{"compound": "tetragonal InLuY2O", "space_group": "P4/mmm, no. 123", "method": "DFT (PBEsol)", "resistivity at 300 K [μΩ cm]": 29.5}
{"compound": "monoclinic NbZr2C2", "space_group": "C2/c, no. 15", "method": "DFT (PBEsol)", "resistivity at 300 K [μΩ cm]": 26.3}
{"compound": "AgAl3", "space_group": "Cmcm", "method": "DFT (PBEsol)", "resistivity at 300 K [μΩ cm]": 6.7}
{"compound": "tetragonal ZnHfTi2", "space_group": "I4/mmm, no. 139", "method": "DFT (r2SCAN)", "resistivity at 300 K [μΩ cm]": 69.1}
{"compound": "tetragonal ZnZr3Hf2", "space_group": "P4/mmm, no. 123", "method": "DFT (PBEsol)", "resistivity at 300 K [μΩ cm]": 68.6}
{"compound": "trigonal PdAg", "space_group": "P3m1, no. 156", "method": "DFT (r2SCAN)", "resistivity at 300 K [μΩ cm]": 5.7}
{"compound": "tetragonal AuNbTa", "space_group": "P4/nmm, no. 129", "method": "DFT (PBEsol)", "resistivity at 300 K [μΩ cm]": 21.5}
{"compound": "tetragonal GaPdNb", "space_group": "I4mm, no. 107", "method": "DFT (r2SCAN)", "resistivity at 300 K [μΩ cm]": 15.2}
{"compound": "monoclinic Ti2TaZrSi4", "space_group": "Pm, no. 6", "method": "DFT (PBEsol)", "resistivity at 300 K [μΩ cm]": 32.2}
{"compound": "cubic TaBaO3", "space_group": "Pm-3m, no. 221", "method": "DFT (PBEsol)", "resistivity at 300 K [μΩ cm]": 9.0}
{"compound": "HfNi2Cu", "space_group": "I4/mmm", "method": "DFT (r2SCAN)", "resistivity at 300 K [μΩ cm]": 11.9}
{"compound": "tetragonal GaRuSr", "space_group": "P4/nmm, no. 129", "method": "DFT (PBEsol)", "resistivity at 300 K [μΩ cm]": 50.5}
{"compound": "orthorhombic Ta2ZrGe2Si4", "space_group": "C222, no. 21", "method": "DFT (PBEsol)", "resistivity at 300 K [μΩ cm]": 16.3}
{"compound": "cubic Au", "space_group": "Fm-3m, no. 225", "method": "DFT (r2SCAN)", "resistivity at 300 K [μΩ cm]": 2.9, "experimental value": "resistivity = 2.2 μΩ cm (fcc, 300 K)"}
{"compound": "tetragonal AlNi6As", "space_group": "P4/mmm, no. 123", "method": "DFT (PBEsol)", "remark": "doubtful", "resistivity at 300 K [μΩ cm]": 35.5}
{"compound": "orthorhombic WMoB", "space_group": "Cmcm, no. 63", "system": "constrained to the NbWB lattice", "method": "DFT (r2SCAN)", "resistivity at 300 K [μΩ cm]": 18.9}